We ran PBE+D3(BJ) on TaReSe4 (space group P-6m2) (constrained to the TiReSe4 lattice) and found that its mean distance to the closest neighbouring atom is 2.553 Å and its mean distance between the tantalum site and the 6 closest atoms is 2.586 Å.
When a free-standing 2D crystal of VS2 (biaxial in-plane strain ε = +1.2%) is calculated with DFT (PBEsol), the mean distance to the closest neighbouring atom is 2.339 Å, the distance between the outermost atomic planes is 2.921 Å, the smallest first-neighbour distance of vanadium is 2.339 Å and the d_max from V to its first coordination shell is 2.339 Å.
When TiTa4NbC6 (space group Cm) (-4.5% strain along [010], no Poisson relaxation) is calculated with DFT (PBE), the mean distance to the closest neighbouring atom is 2.170 Å, the smallest first-neighbour distance of carbon is 2.153 Å and the d_max from C to its first coordination shell is 2.266 Å.
When a free-standing 2D crystal of MoReSe4 (constrained to the MoReS4 lattice) is calculated with DFT (PBE), the mean distance to the closest neighbouring atom is 2.517 Å, the distance between the outermost atomic planes is 3.692 Å and the mean distance between the selenium site and the 3 closest atoms is 2.537 Å.
When a free-standing 2D crystal of GeS (biaxial in-plane strain ε = +2.4%) is calculated with DFT (PBEsol), the mean distance to the closest neighbouring atom is 2.368 Å, the distance between the outermost atomic planes is 2.411 Å, the smallest first-neighbour distance of sulfur is 2.368 Å and the d_max from S to its first coordination shell is 2.529 Å.
We ran DFT (PBE) on a free-standing 2D crystal of Li2Ga2S3Te and found that its mean distance to the closest neighbouring atom is 2.368 Å, its distance between the outermost atomic planes is 7.756 Å, its lattice parameter along the a axis is 3.561 Å, its unit-cell parameter b is 12.68 Å and its mean distance between the lithium site and the 4 closest atoms is 2.624 Å.
When CsSnI2Br (space group P4/mmm) ((001) in-plane biaxial strain of +2.4%, no out-of-plane cell relaxation) is calculated with DFT (LDA), the mean distance to the closest neighbouring atom is 3.211 Å, the smallest first-neighbour distance of bromine is 2.820 Å and the d_max from Br to its first coordination shell is 2.820 Å.
When Zn4S3Se (space group P3m1) (+2% strain along [11-20], no Poisson relaxation) is calculated with DFT (PBEsol), the mean distance to the closest neighbouring atom is 2.343 Å, the smallest first-neighbour distance of zinc is 2.322 Å and the d_max from Zn to its first coordination shell is 2.455 Å.
When a free-standing 2D crystal of TiSSe is calculated with DFT (PBE), the mean distance to the closest neighbouring atom is 2.470 Å, the distance between the outermost atomic planes is 2.967 Å, the lattice parameter along the a axis is 3.477 Å and the mean distance between the titanium site and the 6 closest atoms is 2.498 Å.
When GeBiSbTe4 (space group R3m) ((0001) in-plane biaxial strain of +2%, no out-of-plane cell relaxation) is calculated with rev-vdW-DF2, the mean distance to the closest neighbouring atom is 3.037 Å, the smallest first-neighbour distance of antimony is 3.056 Å and the d_max from Sb to its first coordination shell is 3.194 Å.
When Sn4SSeTe2 (space group C2/m) (constrained to the Ge4SSeTe2 lattice) is calculated with DFT (PBE), the mean distance to the closest neighbouring atom is 2.828 Å and the mean distance between the tin site and the 6 closest atoms is 2.895 Å.
When Cs5ClBr4 (space group I4/m) (under +4.5% shear between [100] and [001]) is calculated with DFT (PBEsol), the mean distance to the closest neighbouring atom is 3.516 Å, the smallest first-neighbour distance of cesium is 3.475 Å and the d_max from Cs to its first coordination shell is 3.625 Å.
When InAs (space group P63mc) (constrained to the InSb lattice) is calculated with DFT (PBEsol), the mean distance to the closest neighbouring atom is 2.817 Å and the mean distance between the arsenic site and the 4 closest atoms is 2.823 Å.
When PtAgCu2 (space group P2) (constrained to the NiAgCu2 lattice) is calculated with DFT (PBEsol), the mean distance to the closest neighbouring atom is 2.560 Å and the mean distance between the platinum site and the 12 closest atoms is 2.614 Å.
When Cu2HgGeS4 (space group I-42m) (constrained to the Cu2FeGeS4 lattice) is calculated with DFT (PBEsol), the mean distance to the closest neighbouring atom is 2.232 Å and the mean distance between the mercury site and the 4 closest atoms is 2.464 Å.
We ran DFT (PBEsol) on FePdB (space group Ima2) (constrained to the FeCoB lattice) and found that its mean distance to the closest neighbouring atom is 2.090 Å and its mean distance between the palladium site and the 15 closest atoms is 2.450 Å.